Simulation summary

When the reaction Ru(tmm)(CO)3 → Ru(tmm)(CO)2* + CO (Ru(tmm)(CO)3 = tricarbonyl(trimethylenemethane)ruthenium) at a full inhibitor layer of butylphosphonic acid (bound by BuPO3H2 + OH* → PC4H10O3* + H2O; 5.4 per nm²), less one molecule per cell, on amorphous Al2O3 with 7.2 OH per nm² (1.11 nm² cell, gas at 10 Pa) is calculated with transition-state theory on r²SCAN+rVV10 (remark: not checked against measurements; a structure isn't fully relaxed; from a constrained structure, not a true saddle; one patch of a glass that a learned potential made; other bonds change too; the reference layer relaxed to a lower form; the slab has a lower form; with estimated vibrations), the log10(ν / s⁻¹) of the reaction out of the adsorbed state at 250 °C is 13.4 and the log10 of the rate constant from the adsorbed state in s⁻¹ at 250 °C is -47.6.
When the reaction Ru(EtCp)2 → C14H17Ru* + H* (by C-H scission; Ru(EtCp)2 = bis(ethylcyclopentadienyl)ruthenium) at a full inhibitor layer of 1-octanethiol (bound by OctSH → C8H17S* + ½ H2; 6.1 per nm²), less one molecule per cell, on pristine Cu(111) (1.48 nm² cell, gas at 10 Pa) is calculated with transition-state theory on r²SCAN+rVV10 (remark: not checked against measurements; a structure isn't fully relaxed; from a constrained structure, not a true saddle; with estimated vibrations), the log10(ν / s⁻¹) of the reaction out of the adsorbed state at 250 °C is 13.9 and the log10 of the rate constant from the adsorbed state in s⁻¹ at 250 °C is -21.3.
We ran transition-state theory on r²SCAN+rVV10 on the reaction [C5H7O2]* + Mo(NMe2)4 → NMe2* + [C5H7O2]Mo(NMe2)3* (Mo(NMe2)4 = tetrakis(dimethylamido)molybdenum) at a full inhibitor layer of acetylacetone (enol) (bound by Hacac → C5H7O2* + ½ H2; 2.7 per nm²) on pristine W(110) (1.48 nm² cell, gas at 10 Pa) (remark: not checked against measurements; from a constrained structure, not a true saddle; with estimated vibrations) and found that its log10(ν / s⁻¹) of the reaction out of the adsorbed state at 250 °C is 8.6 and its log10 of the rate constant from the adsorbed state in s⁻¹ at 250 °C is -32.7.
We ran transition-state theory on r²SCAN+rVV10 on the reaction [C2H3O2]* + TiCl4 → Cl* + [C2H3O2]TiCl3 at a full inhibitor layer of acetic acid (bound by AcOH + NH2* → C2H3O2* + NH3; 4.3 per nm²), less one molecule per cell, on non-crystalline Si<sub>3</sub>N<sub>4</sub> with 4.3 surface NH<sub>2</sub> and 4.3 surface NH per square nanometer (1.16 nm² cell, gas at 10 Pa) (remark: not checked against measurements; its edge-sharing tetrahedra may be unusually reactive; one patch of a glass that a learned potential made; the slab has a lower form; with estimated vibrations) and found that its log10(ν / s⁻¹) of the reaction out of the adsorbed state at 250 °C is 13.1 and its log10 of the rate constant from the adsorbed state in s⁻¹ at 250 °C is -8.7.
When the reaction O-[C6H11]* + MoCl5 → O-MoCl4* + [C6H11]Cl at a full inhibitor layer of 3-hexyne (bound by hexyne + H* → C6H11*; 2.7 per nm²), less one molecule per cell, on amorphous MoO<sub>3</sub> with 4.1 × 10¹⁴ OH/cm² (model of Mo native oxide) (1.46 nm² cell, gas at 10 Pa) is calculated with transition-state theory on r²SCAN+rVV10 (remark: not checked against measurements; from a constrained structure, not a true saddle; one patch of a glass that a learned potential made; with estimated vibrations), the log10(ν / s⁻¹) of the reaction out of the adsorbed state at 400 °C is 13.2 and the log10 of the rate constant from the adsorbed state in s⁻¹ at 400 °C is -2.9.
We ran transition-state theory on r²SCAN+rVV10 on the reaction O-[C3H9Si]* + ZrCl4 → O-ZrCl3* + [C3H9Si]Cl at a full inhibitor layer of (dimethylamino)trimethylsilane (bound by SiMe3(NMe2) + H* → SiC3H9* + C2H7N; 2.8 per nm²), less one molecule per cell, on amorphous SiO<sub>2</sub> surface with an OH density of 4.1 nm⁻² (1.45 nm² cell, gas at 10 Pa) (remark: not checked against measurements; one patch of a glass that a learned potential made; the slab has a lower form; with estimated vibrations) and found that its log10(ν / s⁻¹) of the reaction out of the adsorbed state at 250 °C is 13.1 and its log10 of the rate constant from the adsorbed state in s⁻¹ at 250 °C is -3.3.
When the reaction RuCp2 → Ru(C5H5)* + C5H5* (RuCp2 = bis(cyclopentadienyl)ruthenium) on amorphous HfO<sub>2</sub> surface with an OH density of 6.7 nm⁻² (1.19 nm² cell, gas at 10 Pa) is calculated with transition-state theory on r²SCAN+rVV10 (remark: this method missed its lab check on sticking probabilities; a higher saddle may lie on the way; a lower path may exist; crowded by its periodic images; one patch of a glass that a learned potential made; the saddle covers only part of the step; the saddle may be that of another motion; with estimated vibrations), the log10(ν / s⁻¹) of the reaction out of the adsorbed state at 250 °C is 11.8 and the log10 of the rate constant from the adsorbed state in s⁻¹ at 250 °C is -14.2.
We ran transition-state theory on r²SCAN+rVV10 on the reaction N-H* + HfCp(NMe2)3 → N-Hf(C5H5)(NMe2)2* + HNMe2 (HfCp(NMe2)3 = (cyclopentadienyl)tris(dimethylamido)hafnium) on amorphous Si<sub>2</sub>N<sub>2</sub>O (1.7 NH<sub>2</sub>/nm², 3.4 OH/nm², 3.4 NH/nm²) (1.18 nm² cell, gas at 10 Pa) (remark: this method missed its lab check on sticking probabilities; a lower path may exist; its edge-sharing tetrahedra may be unusually reactive; one patch of a glass that a learned potential made; the slab has a lower form; with estimated vibrations) and found that its log10(ν / s⁻¹) of the reaction out of the adsorbed state at 250 °C is 12.6 and its log10 of the rate constant from the adsorbed state in s⁻¹ at 250 °C is 7.1.
We ran transition-state theory on r²SCAN+rVV10 on the reaction [C5HF6O2]* + MoO2Cl2 → Cl* + [C5HF6O2]MoO2Cl* at a full inhibitor layer of hexafluoroacetylacetone (enol) (bound by Hhfac → C5HO2F6* + ½ H2; 2.8 per nm²) on clean TiN (100) facet (1.78 nm² cell, gas at 10 Pa) (remark: not checked against measurements; its electronic state is in doubt; with estimated vibrations) and found that its log10(ν / s⁻¹) of the reaction out of the adsorbed state at 400 °C is 10.5 and its log10 of the rate constant from the adsorbed state in s⁻¹ at 400 °C is -3.3.
When the reaction Ru(tmm)(CO)3 → Ru(tmm)(CO)3* (between the inhibitors; Ru(tmm)(CO)3 = tricarbonyl(trimethylenemethane)ruthenium) at a full inhibitor layer of thiophene (bound by thiophene → C4H4S*; 2.5 per nm²), less one molecule per cell, on pristine Ru(0001) (1.57 nm² cell, gas at 10 Pa) is calculated with transition-state theory on r²SCAN+rVV10 (remark: not checked against measurements; from a constrained structure, not a true saddle; the top may be a constrained point on the way into the layer; with estimated vibrations), the log10(ν / s⁻¹) of the reaction out of the adsorbed state at 250 °C is 12.8 and the log10 of the rate constant from the adsorbed state in s⁻¹ at 250 °C is 11.3.
We ran transition-state theory on r²SCAN+rVV10 on the reaction Mo(CO)6 → Mo(CO)6* (between the inhibitors) at a full inhibitor layer of (dimethylamino)trimethylsilane (bound by SiMe3(NMe2) → SiC5H14N* + ½ H2; 2.0 per nm²) on bare Mo(110) (1.54 nm² cell, gas at 10 Pa) (remark: not checked against measurements; from a constrained structure, not a true saddle; its electronic state is in doubt; the inhibitors move aside, over an unknown barrier; the top may be a constrained point on the way into the layer; with estimated vibrations) and found that its log10(ν / s⁻¹) of the reaction out of the adsorbed state at 250 °C is 10.8 and its log10 of the rate constant from the adsorbed state in s⁻¹ at 250 °C is 5.9.
When the reaction O-[C4H12NSi]* + Hf(NMe2)4 → O-Hf(NMe2)3* + [C4H12NSi]NMe2* (Hf(NMe2)4 = tetrakis(dimethylamido)hafnium) at a full inhibitor layer of bis(dimethylamino)dimethylsilane (bound by SiMe2(NMe2)2 + H* → SiC4H12N* + C2H7N; 2.3 per nm²), less one molecule per cell, on hydroxylated m-ZrO<sub>2</sub>(-111) with 4.5 × 10¹⁴ bridging OH/cm² (1.33 nm² cell, gas at 10 Pa) is calculated with transition-state theory on r²SCAN+rVV10 (remark: not checked against measurements; an unconfirmed saddle; with estimated vibrations), the log10(ν / s⁻¹) of the reaction out of the adsorbed state at 250 °C is 13.1 and the log10 of the rate constant from the adsorbed state in s⁻¹ at 250 °C is -23.6.
We ran transition-state theory on r²SCAN+rVV10 on the reaction O-H* + Ru(tmm)(CO)3 → O-Ru(CO)3(tmm·H)* (Ru(tmm)(CO)3 = tricarbonyl(trimethylenemethane)ruthenium) on SiC (4H polytype, (0001) surface, one OH bound to each top Si) (0.98 nm² cell, gas at 10 Pa) (remark: this method missed its lab check on sticking probabilities; on the hexagonally stacked one of this polytype's two terraces; with estimated vibrations) and found that its log10(ν / s⁻¹) of the reaction out of the adsorbed state at 250 °C is 13.2 and its log10 of the rate constant from the adsorbed state in s⁻¹ at 250 °C is -5.4.
When the reaction O-H* + MoO2Cl2 → O-MoOCl2(OH)* on amorphous TiO<sub>2</sub> surface with an OH density of 4.1 nm⁻² (1.46 nm² cell, gas at 10 Pa) is calculated with transition-state theory on r²SCAN+rVV10 (remark: this method missed its lab check on sticking probabilities; a lower path may exist; one patch of a glass that a learned potential made; with estimated vibrations), the log10(ν / s⁻¹) of the reaction out of the adsorbed state at 250 °C is 13.5 and the log10 of the rate constant from the adsorbed state in s⁻¹ at 250 °C is 1.5.
When the reaction Hf(NMe2)4 → Hf(NMe2)3* + NMe2* (Hf(NMe2)4 = tetrakis(dimethylamido)hafnium) at a full inhibitor layer of butylphosphonic acid (bound by BuPO3H2 + OH* → PC4H10O3* + H2O; 5.6 per nm²) on OH-covered Cu<sub>2</sub>O(100) (5.6 bridging OH per nm²), a model for native Cu oxide (1.43 nm² cell, gas at 10 Pa) is calculated with transition-state theory on r²SCAN+rVV10 (remark: not checked against measurements; a surface atom is drawn up, over an unknown barrier; an inhibitor lifts off the surface, over an unknown barrier; from a constrained structure, not a true saddle; includes a rearrangement of the surface; its electronic state is in doubt; with estimated vibrations), the log10(ν / s⁻¹) of the reaction out of the adsorbed state at 250 °C is 10.4 and the log10 of the rate constant from the adsorbed state in s⁻¹ at 250 °C is -52.5.
When the reaction H2 → H* + H* (with one H going to the surface's N) on bare cubic TaN(100), distorted (1.54 nm² cell, gas at 10 Pa) is calculated with transition-state theory on r²SCAN+rVV10 (remark: this method missed its lab check on barriers; a structure isn't fully relaxed; the ideal slab's distortion is peculiar to this cell; with estimated vibrations), the log10(ν / s⁻¹) of the reaction out of the adsorbed state at 250 °C is 12.2 and the log10 of the rate constant from the adsorbed state in s⁻¹ at 250 °C is 7.4.